GeSc₂Te₄, freestanding sheet; WC (remark: doubtful: the k-mesh, or the interpolation on it, may be too coarse); E_vac − E_F 5.12 eV